DFT results

Calculations on hafnium at the silicon position neighboring hafnium at the silicon position (Hf_Si–Hf_Si) in alpha-quartz SiO2 (charge +1, spin 1/2, about C1 symmetry, nucleus: Hf with 6 O at 1.90 to 2.84 Å, part of the defect, 2.14 Å from the atom with the most spin) with DD-PBE0 on HSE06 geometries (remark: the isotropic part lacks core polarization) yield an isotropic ¹⁷⁷Hf hyperfine coupling a of -30.6 MHz and an axial ¹⁷⁷Hf hyperfine coupling b (A∥ = a + 2b) of -0.44 MHz.
With HSE06, we obtain for hydrogen at an interstitial site neighboring selenium at the arsenic position (H_i–Se_As) in zinc-blende GaAs (charge +1, spin 1/2, about C3v symmetry, nucleus: Ga with 1 H at 1.69 Å and 3 As at 2.42 Å, 3.45 Å from the atom with the most spin) (remark: this charge is never the stable one) a net spin on the atom (in its Voronoi cell) of 0.127 electrons, a net s spin on the atom (in its PAW sphere) of 0.027 electrons, a net p spin on the atom (in its PAW sphere) of 0.190 electrons and a net d spin on the atom (in its PAW sphere) of 0.017 electrons.
Calculations on tantalum at the hafnium position neighboring aluminum at the hafnium position (Ta_Hf–Al_Hf) in ferroelectric orthorhombic HfO2 (charge -1, spin 1/2, about C1 symmetry, nucleus: Ta with 7 O at 1.97 to 2.33 Å, part of the defect and with the most spin) with HSE06 (remark: the electron may be partly the host's own) yield a net spin on the atom (in its Voronoi cell) of 0.715 electrons, a net s spin on the atom (in its PAW sphere) of 0.084 electrons, a net p spin on the atom (in its PAW sphere) of 0.001 electrons, a net d spin on the atom (in its PAW sphere) of 0.709 electrons and a net f spin on the atom (in its PAW sphere) of 0.001 electrons.
Calculations on an O atom (bonded to 1 In and 2 Ga; 2.54 Å from the defect) at an O vacancy (charge 0; the missing O was bonded to 3 Ga; nearest metals Ga at 1.9 Å, Ga at 2.2 Å, Ga at 2.4 Å, Ga at 2.6 Å and Ga at 3.9 Å) in amorphous In-Ga oxide (In:Ga = 1:5) with LAK on r2SCAN geometries (remark: such values missed their lab check; a learned potential made the glass) yield a quadrupole coupling C_Q of ¹⁷O of 5.60 MHz.
With r2SCAN on HSE06 geometries, we obtain for beryllium at the boron position neighboring beryllium at the boron position (Be_B–Be_B) in h-BN (at the measured lattice, charge 0, spin 1, about C1 symmetry, nucleus: B with 3 N at 1.42 to 1.44 Å, 1.42 Å from the atom with the most spin) (remark: in a test radical the isotropic part was over 25% off the all-electron value) an isotropic ¹¹B hyperfine coupling a of -12.9 MHz and an axial ¹¹B hyperfine coupling b (A∥ = a + 2b) of 1.82 MHz.
With PBEsol on HSE06 geometries, we obtain for an oxygen self-interstitial neighboring indium at the gallium position (O_i–In_Ga) in monoclinic Ga2O3 (q = -1, S = 1/2, 6-fold coordinated Ga site with a mean O–Ga distance of 2.00 Å, approximate C1 symmetry) (remark: this charge is never the stable one) a net spin on all the Ga atoms of -0.01 electrons, a net spin on all the In atoms of 0.00 electrons and a net spin on all the O atoms of 1.02 electrons.
With HSE06, we obtain for calcium at the gallium position neighboring calcium at the gallium position (Ca_Ga–Ca_Ga) in wurtzite GaN (No. 186) (global-minimum configuration found for each charge state) (remark: the pair may not be bound; not checked against measurements) a relaxation volume (charge -2, Fermi level at the valence band top) of 22.7 Å³, a relaxation volume (charge -2, Fermi level at the conduction band bottom) of 10.5 Å³, a slope of the formation energy with tensile biaxial strain in the (001) plane (charge -2, Fermi level at the valence band top) of -482 meV/%, a slope of the formation energy with tensile strain under uniaxial stress along [100] (charge -2, Fermi level at the valence band top, minimum over orientations) of -166 meV/% and a slope of the formation energy with tensile strain under uniaxial stress along [100] (charge -2, Fermi level at the valence band top, maximum over orientations) of -163 meV/%.
With HSE06 on r2SCAN geometries, we obtain for a Zn atom (bonded to 3 O; to 4 O without the defect; 2.05 Å from the defect) at an O vacancy with one H 2.6 Å away (charge -1; as H on metal; the missing O was bonded to 4 Zn; the metals nearest to the vacant site are Zn at 1.5 Å, Zn at 1.6 Å, Zn at 1.8 Å, Zn at 2.1 Å and Zn at 3.5 Å) in a-Ga-Zn-O (cation ratio Ga:Zn = 1:2) (remark: such values missed their lab check; a learned potential made the glass; metals trap two of the electrons, and in HSE06 such forms are almost never as stable as charge +1) a quadrupole coupling C_Q of ⁶⁷Zn of 34.6 MHz.
Calculations on Pd on Si's site in β-Si3N4 (P63/m) (charge -2, spin 1, about Cs symmetry) with r2SCAN on HSE06 geometries yield a net spin on all the N atoms of 0.72 electrons, a net spin on all the Pd atoms of 1.19 electrons and a net spin on all the Si atoms of 0.08 electrons.
With rev-vdW-DF2, we obtain for a single In adatom on bare Ge(100), with buckled dimers (p(2×2)) (remark: the same calculation in r2SCAN+rVV10 missed its lab check on metal adatoms) an adsorption energy from the free atom (negative if bound) of -2.444 eV.
With RPBE//r2SCAN+rVV10, we obtain for the reaction O-H* + P(NMe2)3 → O-P(NMe2)2* + HNMe2 (first ligand exchange) on hydroxylated α-Al2O3 (0001) with a bridging OH density of 15.3 nm⁻² (A_cell = 1.37 nm²) (remark: r2SCAN+rVV10 missed its lab check on barriers; a lower path may exist) an activation barrier (from the adsorbed state) of 2.95 eV, a transition-state energy (relative to the separated reactants) of 3.20 eV, a reverse barrier (from the adsorbed products) of 2.53 eV and an overall barrier (largest rise from any state to a later one, desorption included) of 3.20 eV.
With optB88-vdW//rev-vdW-DF2, we obtain for the surface reaction RhF_ad → Rh_ad + F_ad on Zn/Rh(111) (Zn precoverage 11.9 atoms nm⁻²) (slab cell with a surface area of 1.01 nm²) (remark: the same calculation in rev-vdW-DF2 missed its lab check on clean surfaces' barriers) an activation barrier from the adsorbed reactant of 0.14 eV and an energy of the transition state less that on the clean surface, both relative to the gas of -1.98 eV.
Calculations on SiH4(ad) → SiH3(ad) + H(ad) on RuSi(110) (CsCl prototype, Ru/Si-terminated) with TMM precoverage 2.1 nm⁻² (0.97 nm² cell, tmm: trimethylenemethane) with harmonic transition-state theory on RPBE//rev-vdW-DF2 yield a log10 of the backward rate constant in s⁻¹ (300 °C, per site at unit coverages) of 9.2 and a log10 of the reaction probability per collision from the gas (300 °C, if the layer doesn't block it) of 0.0.
With rev-vdW-DF2 + harmonic transition-state theory, we obtain for subsurface H migration toward the (100) surface of Mo (weakest-bound H, 15.1/nm² coverage (12 per cell), rest still adsorbed on the surface, transfer from the most stable site 0–2.15 Å deep up to the most stable surface site, no tunneling correction) (remark: not checked against measurements) a log10 of the rate constant in s⁻¹ (200 °C) of 11.7, a log10 of the rate constant in s⁻¹ (300 °C) of 12.0 and a log10 of the rate constant in s⁻¹ (400 °C) of 12.2.
With transition-state theory on RPBE//r2SCAN+rVV10, we obtain for the etch step (*Si)SiF3 + H2O(g) → *SiH + SiF3(OH)(g) (H2O breaking the last Si-Si back bond; once the site has reacted with 2 F2) on fluorine-terminated silicon (110) with one Si-F bond per top-layer atom (A_cell = 1.25 nm²) (remark: r2SCAN+rVV10 missed its lab check on barriers) a log10 of the rate of crossing the barrier in s⁻¹ (from the gas at 1 Torr, per free site, 25 °C) of -21.2, a log10 of the rate of crossing the barrier in s⁻¹ (from the gas at 1 Torr, per free site, 250 °C) of -11.7 and a log10 of the rate of crossing the barrier in s⁻¹ (from the gas at 1 Torr, per free site, 600 °C) of -6.5.
With r2SCAN+rVV10 on r2SCAN geometries, we obtain for an added Ge atom in a-AlN (charge state +1, EF at midgap, averaged over the lowest-energy site of each cell) (remark: not checked against measurements; a learned potential made the glass; charge or spin leaves the guest in some cells) a solution energy (against bulk Ge) of 2.19 eV and a solution energy (against a free Ge atom) of -1.87 eV.
Calculations on zirconium replacing one silicon atom in the outermost layer of the (0001) surface of Ti5Si3 terminated by silicon and titanium with r2SCAN+rVV10 on rescaled rev-vdW-DF2 geometries (remark: the same calculation in rev-vdW-DF2 missed its lab check on pure metals; the slab may have a lower magnetic state) yield a substitution energy (Zr taken from solid Zr, Si returned to solid Si) of 2.75 eV and a segregation energy (from the like site 5.1 Å deep, negative if this site is favored) of -1.43 eV.
Calculations on the aqueous species WO3Cl2³⁻ (tbp, doublet) with ωB97M-V/SMD//B3LYP-D4 with no outer waters yield an intrinsic atomic orbital charge on W of 1.61 e, a mean intrinsic atomic orbital charge per Cl ligand of -0.68 e, a mean intrinsic atomic orbital charge per oxo ligand of -1.09 e and a spin population on W of 0.81.
With transition-state theory on RPBE with r2SCAN+rVV10's prefactor, we obtain for a single Cr adatom on the Pt(111) surface (remark: the same calculation in r2SCAN+rVV10 missed its lab check on barriers; only a scale, as the barrier is under 3 kT) a rate per path of hopping in the easiest direction (250 °C) of 1.4e+11 s⁻¹ and a rate per path of hopping in the easiest direction (400 °C) of 2.6e+11 s⁻¹.
Calculations on NHN(ads) → N2(ads) + H(ads) on the Ir(100) surface with r2SCAN+rVV10//rev-vdW-DF2 (remark: not checked against measurements) yield a reaction energy (each species adsorbed separately) of -0.46 eV.
Calculations on O on N's site in wurtzite AlN (P63mc) (charge -1, Cs symmetry, atom: the defect's O, with 3 Al as neighbours) with r2SCAN yield an on-site force constant (stiffest axis, with all other atoms held) of 28.9 eV/Å², an on-site force constant (middle axis, with all other atoms held) of 17.7 eV/Å² and an on-site force constant (softest axis, with all other atoms held) of 6.33 eV/Å².
With r2SCAN+rVV10//rev-vdW-DF2, we obtain for the elementary step CoCl2* → CoCl* + Cl* on CoSi(100) (Co/Si termination, H precoverage 15.4 nm⁻²) (slab cell with a surface area of 1.17 nm²) (remark: this method puts whole depositions too far uphill; the energy of spin polarization is rev-vdW-DF2's; the program warned about an electronic state; the slab's lower magnetic state isn't used; may be off by tenths of an eV, from the treatment of spin) a reaction energy (each species adsorbed separately) of 0.35 eV.
Calculations on the reaction Ge-Ge + HCl → Ge-Cl + H-Ge of one molecule with one Ge-Ge bond in amorphous GeSe (at one 2.58 Å bond picked for a low transition state, with the attacked Ge bonded to 3 Se and 1 Ge, and the leaving Ge to 1 Se and 2 Ge at angles of 93° and 97° to the bond) with r2SCAN+rVV10 (remark: this method missed its lab check on reaction energies; a learned potential made the glass; the attacked bond doesn't fully break) yield a reaction energy (from the free gas and the empty glass, negative if favourable) of 0.24 eV.
Calculations on the Si-N cleavage reaction in the SiN_x wet etch by aqueous HF (model cluster SiF3-NHSiF3) (plus 3 explicit H2O, etchant conc. 1 M, proceeding associatively) with r2SCAN-D4/SMD//B3LYP-D4 (remark: this method missed its lab check) yield a Gibbs energy of the reactant complex relative to the separated reactants (25 °C) of 17.5 kJ/mol, a Gibbs energy of the first transition state relative to the separated reactants (Si-F forms and 2 H transfers, 25 °C) of 20.5 kJ/mol, a Gibbs energy of the first intermediate relative to the separated reactants (adduct, 25 °C) of -27.7 kJ/mol, a Gibbs energy of the second transition state relative to the separated reactants (Si-O forms, 25 °C) of 3.1 kJ/mol, a Gibbs energy of the second intermediate relative to the separated reactants (adduct, 25 °C) of 2.3 kJ/mol and a Gibbs energy of the third intermediate relative to the separated reactants (adduct, 25 °C) of -42.8 kJ/mol.